Calculated properties

crystal & symmetry & method & result \\
\hline
C18H17NO4 & P-1 & r2SCAN+rVV10 & number of 2p electrons per nitrogen atom in filled states 2.8; nitrogen 2p band centre (filled states only, valence band top at zero) -6.50 eV \\
orthorhombic ytterbium fluoride & - & r²SCAN & number of 5d electrons per ytterbium atom in filled states 0.9; ytterbium 5d band centre (filled states only, valence band top at zero) -3.80 eV; number of 4f electrons per ytterbium atom in filled states 13; ytterbium 4f band centre (filled states only, valence band top at zero) -1.12 eV; number of 2p electrons per fluorine atom in filled states 5.6; fluorine 2p band centre (filled states only, valence band top at zero) -2.90 eV \\
tetragonal double perovskite AuAgCs$_{2}$Cl$_{6}$ & - & r2SCAN+rVV10 & number of 5p electrons per cesium atom in filled states 6.0; cesium 5p band centre (filled states only, valence band top at zero) -7.12 eV; number of 4d electrons per silver atom in filled states 9.7; silver 4d band centre (filled states only, valence band top at zero) -3.04 eV; number of 5d electrons per gold atom in filled states 9.1; gold 5d band centre (filled states only, valence band top at zero) -4.17 eV \\
CsMgZn3P3 & Pmm2 & r²SCAN & number of 5p electrons per cesium atom in filled states 6.0; cesium 5p band centre (filled states only, valence band top at zero) -8.84 eV; number of 3d electrons per zinc atom in filled states 10; zinc 3d band centre (filled states only, valence band top at zero) -7.10 eV; number of 3p electrons per phosphorus atom in filled states 4.8; phosphorus 3p band centre (filled states only, valence band top at zero) -2.36 eV \\
tetragonal Sn$_{4}$CuPd & I4/mcm, #140 & r²SCAN & number of 4d electrons per palladium atom in filled states 9.3; occupied Pd 4d band center relative to the Fermi level -3.82 eV; number of 3d electrons per copper atom in filled states 9.8; occupied Cu 3d band center relative to the Fermi level -3.22 eV; number of 5s electrons per tin atom in filled states 1.6; occupied Sn 5s band center relative to the Fermi level -7.11 eV \\
tetragonal Al$_{2}$PtRhLa & P4/nmm, #129 & r²SCAN & number of 5d electrons per platinum atom in filled states 9.0; occupied Pt 5d band center relative to the Fermi level -3.80 eV; number of 3p electrons per aluminum atom in filled states 2.0; occupied Al 3p band center relative to the Fermi level -3.10 eV \\
tetragonal Pd$_{4}$NiSr$_{2}$Sb$_{3}$ & P-4m2, #115 & r²SCAN & number of 5p electrons per antimony atom in filled states 3.8; occupied Sb 5p band center relative to the Fermi level -3.26 eV \\
monoclinic AlSc$_{2}$Ge & P2$_{1}$/m, #11 & r²SCAN & number of 4p electrons per germanium atom in filled states 3.3; occupied Ge 4p band center relative to the Fermi level -2.83 eV \\
monoclinic ZnCu$_{2}$Rb$_{3}$F$_{9}$ & C2, #5 & r2SCAN+U & number of 2p electrons per fluorine atom in filled states 5.8; fluorine 2p band centre (filled states only, valence band top at zero) -2.54 eV \\
triclinic PuTh$_{3}$N$_{6}$ & P-1, #2 & r²SCAN & number of 5f electrons per plutonium atom in filled states 4.9; plutonium 5f band centre (filled states only, valence band top at zero) -1.46 eV; number of 2p electrons per nitrogen atom in filled states 3.8; nitrogen 2p band centre (filled states only, valence band top at zero) -2.15 eV \\
monoclinic GaNi$_{6}$Fe$_{3}$ & P2$_{1}$/m, #11 & r²SCAN & number of 4p electrons per gallium atom in filled states 2.7; occupied Ga 4p band center relative to the Fermi level -4.49 eV \\
hexagonal V$_{3}$Pb$_{5}$O$_{12}$F & P6$_{3}$/m, #176 & r²SCAN & number of 2p electrons per oxygen atom in filled states 4.8; oxygen 2p band centre (filled states only, valence band top at zero) -2.42 eV; number of 2p electrons per fluorine atom in filled states 5.6; fluorine 2p band centre (filled states only, valence band top at zero) -2.90 eV \\